Computed values

| Formula | Symmetry | System | Method | Result |
|---|---|---|---|---|
| Ba2P(1 1 0) | No. 227 | t_film = 11.6 Å | r²SCAN+D3(BJ)-ATM+SOC | surface energy 0.56 J/m² |
| PbCd3S4 | No. 8 | - | PET-OMAD-S (machine-learned potential) | volume 25.3 Å³ per atom |
| Sr3AlO4F | No. 140 | Ca dopant on a Sr site (10-fold site), 1-in-12 replacement | DFT-HSE06 | theoretical widest gap near the Fermi level 5.856 eV; theoretical gap between filled and empty levels 5.856 eV |
| Sc2Pt2Se7 | No. 227 | - | PET-OMat-S (machine-learned potential) | bulk modulus 86 GPa |
| Hf3Rh2PdGaAl2(0 1 0) | No. 38 | t_film = 6.2 Å | DFT-PBEsol | surface energy 2.38 J/m² |
| Cs2SnBrI3 | Immm | (100) surface, 5.8 Å film | AM05 | electron affinity 2.77 eV |
| Ti3MoAl2 | P-3m1 | - | r²SCAN+rVV10 | energy of formation -0.42 eV per atom |
| CoPt3 | No. 139 | - | MACE-MPA-0 (machine-learned potential) | lowest optical phonon at the zone centre (negative if imaginary) 98.41 cm⁻¹ |
| Ti6PtNiSi8 | No. 6 | - | DFT-PBEsol | density of states within about 0.4 eV of the Fermi level 0.595 states/eV per atom |
| Ni2AuAl5 | No. 3 | - | PET-OMat-S (machine-learned potential) | volume 14.3 Å³ per atom |
| KLaTi2O6 | No. 12 | neutral vacancy on the O sublattice (4-fold site), 30-atom cell, chemical potentials of the pure elements | r²SCAN+rVV10 | defect formation energy 6.19 eV |
| Ru7CoAl8 | No. 65 | neutral Co-on-Ru antisite defect (site 1 of 4), 32-atom cell, chemical potentials of the pure elements | DFT-r2SCAN | defect formation energy 0.35 eV |